First-principles data

| compound | space group | case | theory | remark | result |
|---|---|---|---|---|---|
| GeAsSe(001) (Pnna)/In₂O₃(100) (Ia3̄) heterointerface | - | - | r2SCAN+rVV10 with HSE06 band edges | - | valence band lineup (GeAsSe measured from In₂O₃) 0.965 eV; conduction band lineup (GeAsSe measured from In₂O₃) 0.639 eV |
| P4/mmm TaRu(111) on I4/mcm BaTe2(101) | - | - | r2SCAN+rVV10 | this method failed a lab check: work of separation | work of separation 2.56 J m-2 |
| Al(111) on MgF2(100) (rutile structure) | - | - | r2SCAN+rVV10 | - | metal–substrate distance 2.54 Å |
| Fd-3m Ge(100) on Pm-3m PbTiO3(100) | - | - | r2SCAN+rVV10 | - | work of separation 1.42 J m-2; shortest film–substrate distance 1.99 Å; dipole potential step across the interface 0.785 eV |
| bilayer NbPdTe₅ | - | - | r2SCAN+rVV10 | - | out-of-plane interlayer stiffness 48.7 GPa/nm; interlayer sliding stiffness 11.1 GPa/nm; interlayer gap between outermost atomic planes 2.32 Å |
| Au(111) (Fm3̄m)/InF₃(112̄0) (R3̄c), fit 3 | - | - | r2SCAN+rVV10 | - | shortest film–substrate distance 2.32 Å; dipole potential step across the interface -1.51 eV |
| InBi(102) (P4/nmm)/BiNbO₄(010) (Pnna) | - | - | r2SCAN+rVV10 | - | shortest film–substrate distance 2.16 Å; dipole potential step across the interface 1.15 eV |
| In0.5Ga0.5P/In0.5Al0.0625Ga0.4375As0.1875P0.8125 on GaAs(001) | - | - | HSE06 with spin–orbit coupling | - | conduction band lineup (In₀.₅Al₀.₀₆₂₅Ga₀.₄₃₇₅As₀.₁₈₇₅P₀.₈₁₂₅ measured from In₀.₅Ga₀.₅P) -0.0674 eV; valence band lineup (In₀.₅Ga₀.₅P measured from In₀.₅Al₀.₀₆₂₅Ga₀.₄₃₇₅As₀.₁₈₇₅P₀.₈₁₂₅) -0.107 eV; calculated band gap of In₀.₅Ga₀.₅P 1.94 eV; calculated band gap of In₀.₅Al₀.₀₆₂₅Ga₀.₄₃₇₅As₀.₁₈₇₅P₀.₈₁₂₅ 1.77 eV |
| C(110) (Fd3̄m)/LaLuO₃(001) (Pnma) | - | - | r2SCAN+rVV10 | - | shortest film–substrate distance 1.38 Å |
| Fm-3m TiN(100) on Fm-3m CdF2(110) | - | - | r2SCAN+rVV10 | - | shortest film–substrate distance 1.95 Å; dipole potential step across the interface -0.996 eV |
| MgF₂(101) (P4₂/mnm)/TiO₂(101) (P4₂/mnm), fit 3 | - | - | r2SCAN+rVV10 | - | work of separation 2.20 J m-2; shortest film–substrate distance 2.04 Å; dipole potential step across the interface 0.129 eV |
| AuSi₃–a-ZrO₂ interface | - | - | DFT-r2SCAN | a learned potential made the glass; this method failed a lab check: effective work function on HfO₂ | effective work function (EWF) 3.89 eV |
| CdSe(0001̄) with a Nb overlayer | - | - | r2SCAN with HSE06 band edges | this method failed a lab check: a barrier's change between two contacts on one III–V crystal; this method failed a lab check: a barrier's change between two nitrides or other such compounds on Si or Ge | φ_Bn 0.0401 eV; φ_Bp 1.37 eV |
| RbLuO₂(101̄4) (R3̄m)/CdSe(112̄0) (P6₃mc) heterointerface | - | - | r2SCAN+rVV10 with HSE06 band edges | - | valence band lineup (RbLuO₂ measured from CdSe) -0.292 eV; conduction band lineup (RbLuO₂ measured from CdSe) 3.42 eV |
| Cmcm BaPd(010) on Im-3m W(100), fit 2 | - | - | r2SCAN+rVV10 | - | work of separation 2.09 J m-2; shortest film–substrate distance 2.70 Å; Φ(BaPd) − Φ(W) -2.29 eV |
| alpha-GaAsO₄ | - | - | DFT-r2SCAN | - | bulk elastic modulus 38 GPa |
| Fm-3m LaSe(100) on Pnma PtSi(100) | - | - | r2SCAN+rVV10 | - | work of separation 2.15 J m-2; shortest film–substrate distance 2.81 Å; Φ(LaSe) − Φ(PtSi) -2.88 eV |
| W₅Si₃(110) (I4/mcm)/Cu(111) (Fm3̄m) | - | - | r2SCAN+rVV10 | - | work of separation 3.80 J m-2; shortest film–substrate distance 2.35 Å; Φ(W₅Si₃) − Φ(Cu) -0.227 eV |
| I-42m Cu2ZnGeS4(110) on Cmc21 Y3GaO6(110) | - | - | r2SCAN+rVV10 with HSE06 band edges | - | valence band lineup (Cu₂ZnGeS₄ measured from Y₃GaO₆) 1.29 eV; conduction band lineup (Cu₂ZnGeS₄ measured from Y₃GaO₆) -2.48 eV |
| KTaO3/NaTaO3 on K0.5Ag0.5TaO3(001) | - | - | a dielectric-dependent hybrid with spin–orbit coupling | this method failed a lab check: barrier for electrons | conduction band lineup (NaTaO₃ measured from KTaO₃) 0.368 eV |
| Ti8ON3 | C2/m | partner: Cu(111), face: (2 0 -1) | r2SCAN+rVV10 | - | W_ad on Cu(111) (r²SCAN+rVV10) 4.41 J m-2; wetting ratio W_ad/2γ with Cu(111) (r²SCAN+rVV10) 1.18; excess energy per unit area of the interface with copper (111) at the r²SCAN+rVV10 level 0.40 J m-2 |
| BN(0001) (P6₃/mmc)/CuGaSe₂(101) (I4̄2d) heterointerface, fit 2 | - | - | r2SCAN+rVV10 with HSE06 band edges | - | valence band lineup (BN measured from CuGaSe₂) -1.20 eV; conduction band lineup (BN measured from CuGaSe₂) 2.96 eV |
| Zr₃O(101̄1) (R3̄c)/Cu(100) (Fm3̄m), fit 4 | - | - | r2SCAN+rVV10 | - | work of separation 2.97 J m-2; shortest film–substrate distance 2.54 Å; Φ(Zr₃O) − Φ(Cu) -1.37 eV |
| P42/mnm CoGa3(100) on P63/mmc Mg(10-11) | - | - | r2SCAN+rVV10 | - | work of separation 1.95 J m-2; shortest film–substrate distance 2.55 Å; Φ(CoGa₃) − Φ(Mg) 0.476 eV |